- clean (111) surface of aluminum, surface Al atom (bonded to 3 Al, and to C and Zn of the adsorbate; 1.7 Å above the adsorbate-free surface's top heavy atom) beside the adsorbed product of the step ZnEt* → Zn* + Et* (earlier: ZnEt2 dissociates at its bond to Et), adsorbed at an areal density of 0.91/nm²: r²SCAN+rVV10 (remark: the product may have lower forms) shortest bond length Al-Al 2.58 Å, longest bond length Al-Al 2.97 Å, bond length Al-C (to the adsorbate) 1.97 Å, bond length Al-Zn (to the adsorbate) 2.49 Å